CaTaNO2 in I4/mcm, (100) surface, 8.1 Å film by HSEsol → ionization potential 5.86 eV
ordered LiTe₀.₅S₁.₅ in P2₁/c, (001) surface plane, 3.8 Å thick film by r2SCAN → ionization potential 6.06 eV
β-CrRbCl₃, (100) surface plane, 12.0 Å thick film by LDA (remark: not the ground state) → ionization potential 3.67 eV
SnCdPb₂Te₄ in P4mm, (110) surface plane, 6.3 Å thick film by HSE06 → ionization potential 4.53 eV